At the detailed balance with unit sticking on r2SCAN+rVV10//rev-vdW-DF2 level, adsorbed BBr3 on Mo(110) (remark: the same calculation in rev-vdW-DF2 missed its lab check on binding energies; some starts fell apart, so it may be short-lived) shows a log10 of the thermal desorption rate constant k_des in s⁻¹ at 200 °C of 7.0, a log10 of the thermal desorption rate constant k_des in s⁻¹ at 300 °C of 8.6 and a log10 of the thermal desorption rate constant k_des in s⁻¹ at 400 °C of 9.7.

At the detailed balance with unit sticking on RPBE//rev-vdW-DF2 level, CH2NH* on Si-terminated TiSi2(021) (C49 phase, cell with a < c < b) (remark: the same calculation in rev-vdW-DF2 missed its lab check on binding energies; the surface itself rearranges) shows a log10 of the thermal desorption rate constant k_des in s⁻¹ at 200 °C of 7.0, a log10 of the thermal desorption rate constant k_des in s⁻¹ at 300 °C of 8.9 and a log10 of the thermal desorption rate constant k_des in s⁻¹ at 400 °C of 10.2.

At the detailed balance with unit sticking on optB88-vdW//rev-vdW-DF2 level, IrCl3 adsorbed on Si-terminated IrSi(011) (axes b < a < c) (remark: the same calculation in rev-vdW-DF2 missed its lab check on binding energies; a bond is so stretched that an adsorbate may be little more than its pieces; some starts fell apart, so it may be short-lived) shows a log10 of the thermal desorption rate constant k_des in s⁻¹ at 200 °C of -31.3, a log10 of the thermal desorption rate constant k_des in s⁻¹ at 300 °C of -22.7 and a log10 of the thermal desorption rate constant k_des in s⁻¹ at 400 °C of -16.7.

According to detailed balance with unit sticking on rev-vdW-DF2, AlClF2* on Al/Rh-terminated RhAl(110) (remark: this method missed its lab check on binding energies; some starts fell apart, so it may be short-lived) has a log10 of the thermal desorption rate constant k_des in s⁻¹ at 200 °C of -3.7, a log10 of the thermal desorption rate constant k_des in s⁻¹ at 300 °C of -0.2 and a log10 of the thermal desorption rate constant k_des in s⁻¹ at 400 °C of 2.3.

At the detailed balance with unit sticking on RPBE//rev-vdW-DF2 level, surface-bound MoOI2 on silicon-terminated Mo5Si3(110) (remark: the same calculation in rev-vdW-DF2 missed its lab check on binding energies) shows a log10 of the thermal desorption rate constant k_des in s⁻¹ at 200 °C of -10.2, a log10 of the thermal desorption rate constant k_des in s⁻¹ at 300 °C of -5.0 and a log10 of the thermal desorption rate constant k_des in s⁻¹ at 400 °C of -1.3.

At the detailed balance with unit sticking on rev-vdW-DF2 level, Al(C2H5)2I* on Al/Sc-terminated Al3Sc(111) (remark: this method missed its lab check on binding energies; an adsorbate has partly split; some starts fell apart, so it may be short-lived) shows a log10 of the thermal desorption rate constant k_des in s⁻¹ at 200 °C of -2.8, a log10 of the thermal desorption rate constant k_des in s⁻¹ at 300 °C of 0.8 and a log10 of the thermal desorption rate constant k_des in s⁻¹ at 400 °C of 3.3.

At the detailed balance with unit sticking on rev-vdW-DF2 level, N2* on N/Ti-terminated TiN(100) (remark: this method missed its lab check on binding energies) shows a log10 of the thermal desorption rate constant k_des in s⁻¹ at 200 °C of 10.4, a log10 of the thermal desorption rate constant k_des in s⁻¹ at 300 °C of 11.2 and a log10 of the thermal desorption rate constant k_des in s⁻¹ at 400 °C of 11.6.

According to detailed balance with unit sticking on RPBE//rev-vdW-DF2, AlH3(N(CH3)3) adsorbed on the Cu(111) surface (remark: the same calculation in rev-vdW-DF2 missed its lab check on binding energies) has a log10 of the thermal desorption rate constant k_des in s⁻¹ at 200 °C of 11.8, a log10 of the thermal desorption rate constant k_des in s⁻¹ at 300 °C of 12.6 and a log10 of the thermal desorption rate constant k_des in s⁻¹ at 400 °C of 13.2.

According to detailed balance with unit sticking on optB88-vdW//rev-vdW-DF2, Al(CH3CH(CH2)CH3)3 adsorbed on Al-terminated γ-TiAl(110) (remark: the same calculation in rev-vdW-DF2 missed its lab check on binding energies; some starts fell apart, so it may be short-lived) has a log10 of the thermal desorption rate constant k_des in s⁻¹ at 200 °C of 7.7, a log10 of the thermal desorption rate constant k_des in s⁻¹ at 300 °C of 9.8 and a log10 of the thermal desorption rate constant k_des in s⁻¹ at 400 °C of 11.1.

At the detailed balance with unit sticking on rev-vdW-DF2 level, adsorbed HN(CH3)2 on Rh(111) (remark: this method missed its lab check on binding energies) shows a log10 of the thermal desorption rate constant k_des in s⁻¹ at 200 °C of 3.0, a log10 of the thermal desorption rate constant k_des in s⁻¹ at 300 °C of 5.4 and a log10 of the thermal desorption rate constant k_des in s⁻¹ at 400 °C of 7.1.

At the detailed balance with unit sticking on optB88-vdW//rev-vdW-DF2 level, cyclo[CH(SiH3)CHCHCHCH] adsorbed on MoSi2(112), tetragonal polymorph, Si-terminated (remark: the same calculation in rev-vdW-DF2 missed its lab check on binding energies) shows a log10 of the thermal desorption rate constant k_des in s⁻¹ at 200 °C of 0.5, a log10 of the thermal desorption rate constant k_des in s⁻¹ at 300 °C of 3.6 and a log10 of the thermal desorption rate constant k_des in s⁻¹ at 400 °C of 5.7.

At the detailed balance with unit sticking on RPBE//rev-vdW-DF2 level, adsorbed WO2F2 on W(110) (remark: the same calculation in rev-vdW-DF2 missed its lab check on binding energies) shows a log10 of the thermal desorption rate constant k_des in s⁻¹ at 200 °C of -5.5, a log10 of the thermal desorption rate constant k_des in s⁻¹ at 300 °C of -1.5 and a log10 of the thermal desorption rate constant k_des in s⁻¹ at 400 °C of 1.3.

At the detailed balance with unit sticking on rev-vdW-DF2 level, IrCp(CO)2 adsorbed on Ir(211) (remark: this method missed its lab check on binding energies; a pose with a barely broken bond is lower; some starts fell apart, so it may be short-lived) shows a log10 of the thermal desorption rate constant k_des in s⁻¹ at 200 °C of -33.0, a log10 of the thermal desorption rate constant k_des in s⁻¹ at 300 °C of -24.0 and a log10 of the thermal desorption rate constant k_des in s⁻¹ at 400 °C of -17.6.

According to detailed balance with unit sticking on RPBE//rev-vdW-DF2, SiClI3 adsorbed on Si-terminated HfSi(210) (axes b < c < a) (remark: the same calculation in rev-vdW-DF2 missed its lab check on binding energies; an adsorbate has partly split; a pose with a barely broken bond is lower; some starts fell apart, so it may be short-lived) has a log10 of the thermal desorption rate constant k_des in s⁻¹ at 200 °C of 6.6, a log10 of the thermal desorption rate constant k_des in s⁻¹ at 300 °C of 8.3 and a log10 of the thermal desorption rate constant k_des in s⁻¹ at 400 °C of 9.5.

At the detailed balance with unit sticking on optB88-vdW//rev-vdW-DF2 level, surface-bound SiF3N(CH3)2 on silicon-terminated NiSi2(111) (remark: the same calculation in rev-vdW-DF2 missed its lab check on binding energies) shows a log10 of the thermal desorption rate constant k_des in s⁻¹ at 200 °C of 11.1, a log10 of the thermal desorption rate constant k_des in s⁻¹ at 300 °C of 12.0 and a log10 of the thermal desorption rate constant k_des in s⁻¹ at 400 °C of 12.6.

At the detailed balance with unit sticking on optB88-vdW//rev-vdW-DF2 level, atomic I adsorbed on Ni/Si-terminated NiSi(010) (axes b < a < c) (remark: the same calculation in rev-vdW-DF2 missed its lab check on binding energies) shows a log10 of the thermal desorption rate constant k_des in s⁻¹ at 200 °C of -14.0, a log10 of the thermal desorption rate constant k_des in s⁻¹ at 300 °C of -9.2 and a log10 of the thermal desorption rate constant k_des in s⁻¹ at 400 °C of -5.8.

At the detailed balance with unit sticking on RPBE//rev-vdW-DF2 level, surface-bound MoCl3 on silicon-terminated Mo3Si(110) (remark: the same calculation in rev-vdW-DF2 missed its lab check on binding energies) shows a log10 of the thermal desorption rate constant k_des in s⁻¹ at 200 °C of -7.2, a log10 of the thermal desorption rate constant k_des in s⁻¹ at 300 °C of -2.8 and a log10 of the thermal desorption rate constant k_des in s⁻¹ at 400 °C of 0.3.

According to detailed balance with unit sticking on r2SCAN+rVV10//rev-vdW-DF2, CH3CCC(CH3)O adsorbed on Al/Ni-terminated NiAl(110) (remark: the same calculation in rev-vdW-DF2 missed its lab check on binding energies) has a log10 of the thermal desorption rate constant k_des in s⁻¹ at 200 °C of -11.6, a log10 of the thermal desorption rate constant k_des in s⁻¹ at 300 °C of -6.1 and a log10 of the thermal desorption rate constant k_des in s⁻¹ at 400 °C of -2.3.

At the detailed balance with unit sticking on rev-vdW-DF2 level, CH3C(CH2)NH2 on Ni-terminated δ-Ni2Si(100), indexed with b < a < c (remark: this method missed its lab check on binding energies) shows a log10 of the thermal desorption rate constant k_des in s⁻¹ at 200 °C of -1.0, a log10 of the thermal desorption rate constant k_des in s⁻¹ at 300 °C of 2.3 and a log10 of the thermal desorption rate constant k_des in s⁻¹ at 400 °C of 4.6.

At the detailed balance with unit sticking on rev-vdW-DF2 level, Hacac adsorbed on Sc/Si-terminated ScSi(010) (axes c < a < b) (Hacac: acetylacetone (enol)) (remark: this method missed its lab check on binding energies; the program warned about an electronic state) shows a log10 of the thermal desorption rate constant k_des in s⁻¹ at 200 °C of -10.2, a log10 of the thermal desorption rate constant k_des in s⁻¹ at 300 °C of -5.1 and a log10 of the thermal desorption rate constant k_des in s⁻¹ at 400 °C of -1.6.

At the detailed balance with unit sticking on optB88-vdW//rev-vdW-DF2 level, surface-bound Al(C2H5)2Cl on aluminum-terminated RuAl(100) (remark: the same calculation in rev-vdW-DF2 missed its lab check on binding energies) shows a log10 of the thermal desorption rate constant k_des in s⁻¹ at 200 °C of -1.6, a log10 of the thermal desorption rate constant k_des in s⁻¹ at 300 °C of 1.9 and a log10 of the thermal desorption rate constant k_des in s⁻¹ at 400 °C of 4.4.

According to detailed balance with unit sticking on rev-vdW-DF2, SiI4 adsorbed on Ru/Si-terminated CsCl-type RuSi(110) (remark: this method missed its lab check on binding energies; a pose with a barely broken bond is lower; some starts fell apart, so it may be short-lived) has a log10 of the thermal desorption rate constant k_des in s⁻¹ at 200 °C of 3.2, a log10 of the thermal desorption rate constant k_des in s⁻¹ at 300 °C of 5.5 and a log10 of the thermal desorption rate constant k_des in s⁻¹ at 400 °C of 7.1.

At the detailed balance with unit sticking on r2SCAN+rVV10//rev-vdW-DF2 level, adsorbed CH3CH(CH3)CHC(CH3)CH3 on Ru(10-11) (remark: the same calculation in rev-vdW-DF2 missed its lab check on binding energies) shows a log10 of the thermal desorption rate constant k_des in s⁻¹ at 200 °C of -1.3, a log10 of the thermal desorption rate constant k_des in s⁻¹ at 300 °C of 2.2 and a log10 of the thermal desorption rate constant k_des in s⁻¹ at 400 °C of 4.7.

At the detailed balance with unit sticking on r2SCAN+rVV10//rev-vdW-DF2 level, HN(CH3)2 adsorbed on Si-terminated ZrSi2(021) (axes c < a < b) (remark: the same calculation in rev-vdW-DF2 missed its lab check on binding energies) shows a log10 of the thermal desorption rate constant k_des in s⁻¹ at 200 °C of 5.2, a log10 of the thermal desorption rate constant k_des in s⁻¹ at 300 °C of 7.2 and a log10 of the thermal desorption rate constant k_des in s⁻¹ at 400 °C of 8.6.